{"compound": "cubic AcS", "space_group": "Fm3̄m, cubic", "system": "(100)-oriented surface", "method": "r²SCAN", "specific surface energy [J/m²]": 0.63}
{"compound": "chalcopyrite CuGaTe2", "space_group": "I-42d", "method": "the study of doping limits (r²SCAN+rVV10, against HSE06's band edges)", "n-type pinning energy below the CBM [eV]": 0.76, "p-type dopability limit above the valence band edge [eV]": -0.41, "higher of the two doping limits, each measured into the gap from its band edge [eV]": 0.76}
{"compound": "alpha-AgVO3", "space_group": "C2/c", "method": "r²SCAN+U", "calculated E_g [eV]": 2.03}
{"compound": "rhombohedral Be₃Ta", "space_group": "R3̄m, rhombohedral", "method": "r²SCAN", "rigidity modulus [GPa]": 152, "E-modulus [GPa]": 351}
{"compound": "monoclinic N₆Sn₂Sr₅", "space_group": "C2/c, monoclinic", "method": "HSE", "magnetization M [μB/atom]": 0.00}
{"compound": "NiGa7Mo8O32", "space_group": "Fmm2", "method": "r²SCAN+U", "magnetization M [μB/atom]": 0.00}
{"compound": "LaMnSbO6", "space_group": "P312", "method": "r²SCAN+U", "K_0 [GPa]": 150}
{"compound": "rhombohedral AlGeTe", "space_group": "R3̄m, rhombohedral", "method": "an optimally tuned hybrid (PBE-based, with a spin-orbit correction)", "min. direct gap minus E_g (optimally tuned hybrid DFT) [eV]": 0.00}
{"compound": "orthorhombic BiO₆Pd₃", "space_group": "Cmmm, orthorhombic", "method": "r²SCAN", "ΔE_f [eV atom⁻¹]": -0.72}
{"compound": "Sc3SbTe2", "space_group": "Immm", "system": "(100) surface", "method": "r²SCAN", "E_ad (intact H₂, r2SCAN) [eV]": -0.23}
{"compound": "rhombohedral CaHfN₂", "space_group": "R3̄m, rhombohedral", "system": "carriers: holes", "method": "HSE06 without spin-orbit coupling, averaged at 300 K, over all directions", "non-SOC HSE06 average m_h* [m0]": 0.49}
{"compound": "cubic Bi₆O₁₉Sr₄", "space_group": "I23, cubic", "method": "r²SCAN", "r2SCAN-calculated ε_inf": 4.33}
{"compound": "cubic Na₂S", "measured": "formation enthalpy = -364.8 kJ/mol (298 K)", "method": "r²SCAN+rVV10", "ΔE_f [eV atom⁻¹]": -1.27}
{"compound": "monoclinic GeO₄₀Sn₁₅Zn₈", "space_group": "Cm, monoclinic", "method": "r²SCANh", "magnetization M [μB/atom]": 0.00}
{"compound": "orthorhombic Hg₃SeTe₂", "space_group": "Imm2, orthorhombic", "method": "r²SCAN+rVV10", "ΔE_f [eV atom⁻¹]": -0.18}
{"compound": "monoclinic Hf₂N₃Y₂", "space_group": "C2/m, monoclinic", "system": "(201)-oriented surface", "method": "r²SCAN", "workfunction [eV]": 3.24}
{"compound": "rhombohedral Ca₂Ni₃Rh", "space_group": "R3̄m, rhombohedral", "method": "GGA-PBEsol", "mean atomic volume [Å³/atom]": 15.3}
{"compound": "perovskite CrO₃Tm", "system": "neutral vacancy on the O sublattice (V_O), oxygen chemical potential at its upper limit", "method": "r²SCAN+U", "formation energy E_f [eV]": 5.90}
{"compound": "Ni16AlSn15O48", "space_group": "R3", "method": "r²SCAN+U", "mean atomic volume [Å³/atom]": 11.0}
{"compound": "orthorhombic Ba₄Cu₆NiO₁₅Y₂", "space_group": "Amm2, orthorhombic", "method": "r²SCAN", "max. atomic moment [μ_B]": 1.26, "μ_0M_s [T]": 0.00, "modulus of the electron spin polarization P(E_F) [%]": 0.00, "energy change from FM to the most stable non-FM ordering [meV per magnetic atom]": -96}
{"compound": "orthorhombic Co₅FeGa₆", "space_group": "Immm, orthorhombic", "method": "r²SCAN", "magnetization M [μB/atom]": 0.00}
{"compound": "Pd3Hg", "space_group": "I4/mmm", "system": "(213) surface", "method": "r²SCAN", "workfunction [eV]": 4.79}
{"compound": "orthorhombic CsTl₄Zn", "space_group": "Cmcm, orthorhombic", "method": "r²SCAN", "K_0 [GPa]": 24}
{"compound": "Ba3MgTa2O9", "space_group": "P-3m1", "method": "r²SCAN", "equilibrium crystal shape (ECS) elongation": 1, "flatness of the crystal's equilibrium form": 1.23, "Wulff area ratio A_{hkl}/A_total for the dominant form [%]": 51, "weighted surface energy of the Wulff shape [J/m²]": 1.13, "formation energy E_f of 5 nm NPs [eV atom⁻¹]": -3.187, "sphericity of the equilibrium crystal shape": 0.94}